Computed values

Calculations on ThBrF3 (Pnma) with DFT (r2SCAN) yield a r2SCAN electronic dielectric constant of 3.55.
With DFT (r2SCAN), we obtain for VNi6Al (Fm-3m) a largest local moment of 0.33 Bohr magnetons, a saturation magnetisation μ_0M_s of 0.02 T, an absolute spin polarisation at the Fermi level of 56 % and a lowest energy among non-FM spin configurations, referenced to FM of 2 meV per magnetic atom.
With r2SCAN+U, we obtain for tetragonal TiFeSr2O6 (No. 123) a volume per atom of 11.7 Å^3/atom.
Calculations on CsTaN2 (I-42d) with r2SCAN+rVV10 yield a formation energy from the elements of -1.17 eV/atom.